Relaxed structures from a DFT study of rock-salt MgO with 2 Al for Mg and 2 Li for Mg in 16 formula units; lowest arrangement found, stress-free

They can include metastable forms, forms that only their symmetry keeps from distorting, and reference structures, such as a clean host or a free molecule. Many lattices were held, and may come from another functional. Learned potentials proposed many of the starting structures, and made any amorphous part.

A crystal, started in the rock salt structure (AlLiMg6O8), loosely relaxed in PBEsol with the lattice free:
{"group": "Fmmm", "cell": {"a": 8.37, "b": 11.753, "c": 11.759}, "sites": [["Al", "8i", 0, 0, 0.3721], ["Li", "8i", 0, 0, 0.1189], ["Mg", "16k", 0.25, 0.1233, 0.25], ["Mg", "16m", 0, 0.2463, 0.1251], ["Mg", "16o", 0.2446, 0.1232, 0], ["O", "8h", 0, 0.1141, 0.5], ["O", "8h", 0, 0.1284, 0], ["O", "16j", 0.25, 0.25, 0.1253], ["O", "16m", 0, 0.1212, 0.2591], ["O", "16n", 0.2282, 0, 0.3749]]}

A crystal, started in the rock salt structure (AlLiMg6O8), loosely relaxed in PBEsol with the lattice free:
{"group": "Cm", "cell": {"a": 11.753, "b": 8.342, "c": 8.315, "beta": 134.8}, "sites": [["Al", "2a", 0.2537, 0.5, 0.9987], ["Al", "2a", 0.4992, 0, 0.9953], ["Li", "2a", 0.007, 0, 0.0071], ["Li", "2a", 0.2464, 0, 0.4876], ["Mg", "2a", 0.0051, 0, 0.5007], ["Mg", "2a", 0.2489, 0, 0.9993], ["Mg", "2a", 0.2551, 0.5, 0.5064], ["Mg", "2a", 0.4981, 0, 0.4985], ["Mg", "4b", 0.0046, 0.2452, 0.2501], ["Mg", "4b", 0.2498, 0.2443, 0.2507], ["Mg", "4b", 0.2533, 0.2498, 0.7481], ["Mg", "4b", 0.4987, 0.2512, 0.7477], ["O", "2a", 0.0021, 0.5, 0.2371], ["O", "2a", 0.0027, 0, 0.745], ["O", "2a", 0.0206, 0.5, 0.7797], ["O", "2a", 0.2405, 0.5, 0.227], ["O", "2a", 0.2459, 0.5, 0.7575], ["O", "2a", 0.2555, 0, 0.2481], ["O", "2a", 0.265, 0, 0.7669], ["O", "2a", 0.4798, 0.5, 0.2312], ["O", "4b", 0.0016, 0.2714, 0.9989], ["O", "4b", 0.002, 0.2498, 0.4992], ["O", "4b", 0.2514, 0.2627, 0.9988], ["O", "4b", 0.2515, 0.2554, 0.4995]]}

A crystal, started in the rock salt structure (AlLiMg6O8), loosely relaxed in PBEsol with the lattice free:
{"group": "C2/m", "cell": {"a": 11.746, "b": 8.312, "c": 8.319, "beta": 134.57}, "sites": [["Al", "4i", 0.1265, 0.5, 0.0028], ["Li", "4i", 0.1214, 0, 0.4993], ["Mg", "4i", 0.1226, 0, 0.9957], ["Mg", "4i", 0.1285, 0.5, 0.5008], ["Mg", "8j", 0.1219, 0.2449, 0.7435], ["Mg", "8j", 0.1281, 0.2485, 0.256], ["O", "4i", 0.106, 0.5, 0.2194], ["O", "4i", 0.124, 0.5, 0.7622], ["O", "4i", 0.1241, 0, 0.2434], ["O", "4i", 0.1479, 0, 0.7765], ["O", "8j", 0.1246, 0.2625, 0.9996], ["O", "8j", 0.1249, 0.2549, 0.4999]]}

A crystal, started in the rock salt structure (AlLiMg6O8), loosely relaxed in PBEsol with the lattice free:
{"group": "Fmm2", "cell": {"a": 8.314, "b": 11.744, "c": 11.851}, "sites": [["Al", "8c", 0, 0.1253, 0.1265], ["Li", "8c", 0, 0.1194, 0.3751], ["Mg", "8b", 0.25, 0.25, 0.2526], ["Mg", "8b", 0.25, 0.25, 0.4969], ["Mg", "8c", 0, 0.1247, 0.6225], ["Mg", "8c", 0, 0.1279, 0.8739], ["Mg", "8d", 0.244, 0, 0.4963], ["Mg", "8d", 0.2464, 0, 0.253], ["O", "4a", 0, 0, 0.0107], ["O", "4a", 0, 0, 0.231], ["O", "4a", 0, 0, 0.5051], ["O", "4a", 0, 0, 0.7494], ["O", "8c", 0, 0.2389, 0.0107], ["O", "8c", 0, 0.2448, 0.2405], ["O", "16e", 0.2374, 0.1248, 0.125], ["O", "16e", 0.2448, 0.1253, 0.8746]]}

A crystal, started in the rock salt structure (AlLiMg6O8), loosely relaxed in PBEsol with the lattice free:
{"group": "Cm", "cell": {"a": 11.726, "b": 8.359, "c": 8.282, "beta": 134.69}, "sites": [["Al", "2a", 0.0063, 0.5, 0.7544], ["Al", "2a", 0.2504, 0, 0.7492], ["Li", "2a", 0.2483, 0.5, 0.2497], ["Li", "2a", 0.2508, 0.5, 0.7486], ["Mg", "2a", 0.0068, 0.5, 0.2575], ["Mg", "2a", 0.2494, 0, 0.2495], ["Mg", "2a", 0.4907, 0.5, 0.2393], ["Mg", "2a", 0.4942, 0.5, 0.7444], ["Mg", "4b", 0.0012, 0.249, 0.0011], ["Mg", "4b", 0.2496, 0.2554, 0.4981], ["Mg", "4b", 0.2503, 0.254, 0.0005], ["Mg", "4b", 0.4995, 0.2503, 0.4986], ["O", "2a", 0.0035, 0, 0.0028], ["O", "2a", 0.0196, 0, 0.5185], ["O", "2a", 0.2349, 0.5, 0.9845], ["O", "2a", 0.2507, 0.5, 0.5009], ["O", "2a", 0.2514, 0, 0.989], ["O", "2a", 0.2629, 0, 0.5224], ["O", "2a", 0.4841, 0, 0.9708], ["O", "2a", 0.4966, 0, 0.5105], ["O", "4b", 0.0004, 0.2633, 0.7498], ["O", "4b", 0.2504, 0.2445, 0.2496], ["O", "4b", 0.2506, 0.229, 0.75], ["O", "4b", 0.4997, 0.2501, 0.2493]]}

A crystal, started in the rock salt structure (AlLiMg6O8), relaxed in PBEsol with the lattice free:
{"group": "P4/mmm", "cell": {"a": 5.914, "c": 4.144}, "sites": [["Al", "1d", 0.5, 0.5, 0.5], ["Li", "1b", 0, 0, 0.5], ["Mg", "2e", 0, 0.5, 0.5], ["Mg", "4j", 0.2448, 0.2448, 0], ["O", "1a", 0, 0, 0], ["O", "1c", 0.5, 0.5, 0], ["O", "2f", 0, 0.5, 0], ["O", "4k", 0.271, 0.271, 0.5]]}

A crystal, started in the rock salt structure (AlLiMg6O8), relaxed in r2SCAN+rVV10 with the lattice free:
{"group": "P4/mmm", "cell": {"a": 5.88, "c": 4.121}, "sites": [["Al", "1d", 0.5, 0.5, 0.5], ["Li", "1b", 0, 0, 0.5], ["Mg", "2e", 0, 0.5, 0.5], ["Mg", "4j", 0.2446, 0.2446, 0], ["O", "1a", 0, 0, 0], ["O", "1c", 0.5, 0.5, 0], ["O", "2f", 0, 0.5, 0], ["O", "4k", 0.2708, 0.2708, 0.5]]}

A crystal, started in the rock salt structure (AlLiMg6O8), relaxed in LDA with the lattice free:
{"group": "P4/mmm", "cell": {"a": 5.848, "c": 4.095}, "sites": [["Al", "1d", 0.5, 0.5, 0.5], ["Li", "1b", 0, 0, 0.5], ["Mg", "2e", 0, 0.5, 0.5], ["Mg", "4j", 0.2445, 0.2445, 0], ["O", "1a", 0, 0, 0], ["O", "1c", 0.5, 0.5, 0], ["O", "2f", 0, 0.5, 0], ["O", "4k", 0.2703, 0.2703, 0.5]]}
